Calculated properties

tetragonal Ir4Pt5(100) surface in I4/mmm, tetragonal (d_slab = 8.2 Å) was studied in PBEsol, where its specific surface energy equals 2.5 J m⁻².
Within r2SCAN+D3(BJ), rhombohedral As3Cd4Na(11-20) surface in R-3m, rhombohedral (d_slab = 11.1 Å) is found to have a specific surface energy of 0.7 J m⁻².
Within r2SCAN+rVV10, tetragonal Fe4Pt5(110) surface in I4/mmm, tetragonal (d_slab = 22.7 Å) (remark: doubtful: it includes the strain energy of another functional's geometry) is found to have a specific surface energy of 2.7 J m⁻².
The (110) surface of Hg2SeTe in Pmn21 (12.0 Å film) was studied in PBEsol, where its specific surface energy equals 0.3 J m⁻².